{"compound": "Hg₂CdSe₂S", "space_group": "Cmc2₁", "method": "GW (G₀W₀@HSE06)", "calculated band gap [eV]": 0.83}
{"compound": "C₁₄H₁₁Br₂N", "space_group": "P2₁", "method": "hybrid DFT (HSE06)", "calculated band gap [eV]": 3.54}